compound	symmetry	case	method	remark	result
2H-tungsten(IV) selenide	-	nitrogen-on-selenium substitution adjacent to a niobium-on-tungsten substitution, 2H polytype, at the measured lattice, charge -1, Cs symmetry, local vibrational mode: the highest of 3	HSE06	-	harmonic wavenumber 602 cm-1
cubic iron monoaluminide	No. 221	under uniaxial tension along [110], all other stress components relaxed	RPBE	not checked against measurements; in r2SCAN an instability sets in before the peak	engineering tensile strain at the peak stress 27.5 %
Ge(100)-(2×1), with one SH and one H on each dimer, and every SH on the same side of the row	-	etch step (*Ge)2(*GeH)Ge(SH) + H2O(g) + H2O(g) → (*Ge)(*GeH)Ge(OH)(SH) + *GeH + H2O(g) (H2O breaking the Ge-Ge back bond, with a second H2O as the proton's relay), at a site where one Ge atom starts bonded to S at 2.26, Ge at 2.45, Ge at 2.46, Ge at 2.50 Å, 1.28 nm² cell	r2SCAN+rVV10	-	Ge-O distance at the transition state (a bond that the reaction forms) 1.85 Å; O-H distance at the transition state (a bond that the reaction forms) 1.03 Å; Ge-H distance at the transition state (a bond that the reaction forms) 1.76 Å; O-H distance at the transition state (a bond that the reaction breaks, shorter of two) 1.29 Å; O-H distance at the transition state (a bond that the reaction breaks, longer of two) 1.49 Å; Ge-Ge distance at the transition state (a bond that the reaction breaks) 3.49 Å
unsupported 6-cation-layer Hf0.5Zr0.5O2 (-111) slab cleaved from the monoclinic P21/c phase	-	Hf and Zr in alternate planes, with 2 H2O taken up on each face, doped with 2 N for O and 1 O vacancy per 44 Å² cell, dopants in the middle layers	r2SCAN on r2SCAN+rVV10 geometries	not checked against measurements; sensitive to the arrangement of H; its sign can depend on which middle layer the dopants took	change on doping in the vacuum-level step (face with the higher vacuum level before doping minus face with the lower vacuum level before doping) 0.26 eV
W(CO)6 adsorbed on θ-TaN(0001), with a full layer of NH in the places of the next N	-	coverage 1.12 per nm², intact	rev-vdW-DF2	not checked against measurements; an idealized termination	adsorption energy (negative if bound) -0.36 eV
gas-phase dissociation ScCp2Br⁺ → ScCpBr⁺ + Cp	-	-	ωB97M-V//ωB97X-D3(BJ)	not checked against measurements	dissociation energy at 0 K 2.15 eV
β-gallium sesquioxide	-	carbon-on-oxygen substitution adjacent to a zinc-on-gallium substitution, charge 0, spin 1/2, on the Ga site with 4 O at a mean 1.84 Å and the O site with 3 Ga at a mean 1.87 Å, about C1 symmetry, nucleus: Ga with 4 O at 1.80 to 2.00 Å, 2.8 Å from the atom with the most spin	DD-PBE0 on HSE06 geometries	-	quadrupole coupling eQVzz/h of ⁶⁹Ga 50.0 MHz; net spin on the atom (in its Voronoi cell) 0.012 electrons
Mg_2/m-HfO2(-111) (clean surface)	-	most stable structure located, not reacted with the substrate	rev-vdW-DF2	the same calculation in r2SCAN+rVV10 missed its lab check; rests on an intact structure that is metastable against reacting with the surface	binding energy per atom against isolated adatoms (positive if bound) -0.04 eV; energy to detach one atom as an isolated adatom -0.09 eV
a-InZnO (In:Zn = 5:1)	-	In atom (bonded to 6 O; 3.59 Å from the defect) at an O vacancy holding one H (charge -1; as H on metal; the missing O was bonded to 4 In; nearest metals In at 1.7 Å, In at 2.4 Å, In at 2.4 Å, In at 2.8 Å and Zn at 3.4 Å)	r2SCAN	such values missed their lab check, which had only other elements; a learned potential made the glass; metals trap two of the electrons, and in HSE06 such forms are almost never as stable as charge +1	quadrupole coupling C_Q of ¹¹⁵In 146 MHz; field-gradient asymmetry η 0.55
3C-SiC	F-43m	B on C's site, net spin 1 μB at charge 0 and 0 μB at charge -1	r2SCAN	such barriers missed their lab check, and real ones can be far lower	classical capture barrier from the configuration-coordinate curves (electron capture at charge 0) 0.52 eV
hexagonal molybdenum monocarbide	No. 187	zirconium diffusion via vacancies, on the Mo sublattice, in a pair with one Mo vacancy	PBEsol on r2SCAN geometries	not checked against measurements; activation energies built on it missed their lab check	migration barrier (within the (001) plane) 3.18 eV; upper bound on the migration barrier (in all three dimensions) 3.18 eV; top of the highest hop in which the guest moves (above the lowest guest-vacancy pair) 1.61 eV
SrO-ended tetragonal SrTiO3(001) after HBr adsorption at 5.0 per nm² on the bare surface	-	1.21 nm² slab cell	HSE06//r2SCAN+rVV10	a rebuilt layer, which a real surface needn't reach	highest occupied level of the slab's upper half (relative to vacuum) -7.14 eV; lowest unoccupied level of the slab's upper half (relative to vacuum) -3.90 eV
adsorbate-free Cu (111) facet	-	C atom (bonded to H and C, and to 3 Cu of the surface; one of 2 alike) of intact adsorbed C2H2, adsorbed at a surface density of 1.14 × 10¹⁴ per cm²	r2SCAN on r2SCAN+rVV10 geometries	-	Bader charge of C (ground state) -0.37 e; Bader charge of C (with the core hole, counting its charge) -1.28 e; adsorbate's gain of Bader electrons with the core hole (which overstates the charge transfer) 0.97
trigonal tellurium	No. 152	potassium interstitial	HSE06	-	distance from the K atom to its nearest neighbour, Te (charge +1) 3.11 Å
zincblende zinc monoselenide	No. 216	germanium-on-zinc substitution, in the q = +2 charge state	r2SCAN	-	displacement of Ge from the lattice site 0.00 Å
the gas-phase ligand exchange SnH3Cl + AlH3 → SnH4 + AlH2Cl	-	-	transition-state theory with Eckart tunneling on PBE0-D3(BJ)//ωB97X-D3(BJ)	not checked against measurements; overstated, as the saddle lies below the reactants	log10 of the rate constant in cm³ molecule⁻¹ s⁻¹ (100 °C, high-pressure limit) -9.4; log10 of the rate constant in cm³ molecule⁻¹ s⁻¹ (200 °C, high-pressure limit) -9.3; log10 of the rate constant in cm³ molecule⁻¹ s⁻¹ (300 °C, high-pressure limit) -9.4; log10 of the rate constant in cm³ molecule⁻¹ s⁻¹ (400 °C, high-pressure limit) -9.5
2,3-dimethylbutadiene (dmbd) ligand-loss step Ru(dmbd)(CO)3* → Ru(CO)3* + dmbd* on Ru(10-15) precovered with 5.9 CO per nm²	-	1.69 nm² cell, dmbd: 2,3-dimethylbutadiene	r2SCAN+rVV10//rev-vdW-DF2	the same calculation in rev-vdW-DF2 missed its lab check on clean surfaces' barriers; any barrier to entering the layer is left out; no saddle was found on the path	energy of the proposed path's top relative to the gas-phase reactant -3.93 eV
wurtzite zinc monoxide	No. 186	rhenium-on-zinc substitution, charge +2, spin 3/2, about Cs symmetry, nucleus: Zn with 4 O at 1.92 to 2.09 Å, 3.06 Å from the atom with the most spin, mean of 2 alike	HSE06	-	quadrupole coupling eQVzz/h of ⁶⁷Zn 30.4 MHz; field-gradient asymmetry η 0.27; net spin on the atom (in its Voronoi cell) 0.008 electrons; net s spin on the atom (in its PAW sphere) 0.005 electrons; net p spin on the atom (in its PAW sphere) 0.001 electrons; net d spin on the atom (in its PAW sphere) 0.002 electrons
PH2* on Al-terminated Ni2Al3(10-11)	-	-	optB88-vdW//rev-vdW-DF2	the same calculation in rev-vdW-DF2 missed its lab check	formation energy (against PH3(g) and H2(g)) -1.46 eV
HiPr-amd adsorbed on Ni/Si-terminated NiSi(010) (axes b < a < c)	-	HiPr-amd: N,N'-diisopropylacetamidine	rev-vdW-DF2	this method missed its lab check on binding energies	harmonic free energy of adsorption at 10 Pa (200 °C) -0.69 eV; harmonic free energy of adsorption at 10 Pa (300 °C) -0.35 eV; harmonic free energy of adsorption at 10 Pa (400 °C) -0.02 eV
luzonite Ga3AlAs4	P-43m	Sr on Al's site, an ordered alloy, in the growth that favours it most, with chemical potentials relative to the elements of -2.57 eV for Sr and -1.14 eV for Al	r2SCAN with HSE06 band edges	a lower state may be missing; not converged with the cell's size; not checked against measurements	formation energy with Fermi level at valence band top (charge 0) 3.17 eV; formation energy with Fermi level at valence band top (charge -1) 3.65 eV; formation energy with Fermi level in mid gap 2.81 eV
α-cristobalite SiO2(101) with 4.9 single silanols per nm²	-	C atom (in a molecule with no bond to the surface; bonded to 2 H, N and C; one of 2 alike) of intact adsorbed ethylenediamine, coverage 0.61 per nm²	r2SCAN ΔSCF on r2SCAN+rVV10 geometries	its lab check passed, but had no case like this	core-level C 1s binding energy (from the vacuum level of the adsorbate-free surface, calibrated to one measured line) 291.90 eV
γ-InSe (R3m) with Cd on 2% of the In sites (3.4×10²⁰ cm⁻³)	-	bulk layered crystal, periodic array of neutral dopants, site beside 3 Se and 1 In (in its layer's upper half, along z), at the undoped r2SCAN+rVV10 lattice, site symmetry 3m, no spin-orbit coupling	TASK on r2SCAN+rVV10 geometries	not checked against measurements; another form is close in energy, and other methods may prefer it	shift of the valence band edge on doping (aligned at the host's cores) 0.055 eV; spectral weight kept by the valence band edge 96 %; share of the valence band edge on Cd 1.5 %; shift of the conduction band edge on doping (aligned at the host's cores) 0.040 eV; spectral weight kept by the conduction band edge 99 %; share of the conduction band edge on Cd 0.4 %
hydroxylated anatase TiO2(001), with 4.7 terminal OH per nm²	-	surface O atom (bonded to H and Ti, and to Al of the adsorbate; donating an H bond to O; level with the adsorbate-free surface's top heavy atom) beside intact adsorbed AlCl3, coverage 0.78 per nm²	r2SCAN on r2SCAN+rVV10 geometries	the real surface's full reconstruction is left out	Bader charge of O (ground state) -1.41 e; Bader charge of O (with the core hole, counting its charge) -0.85 e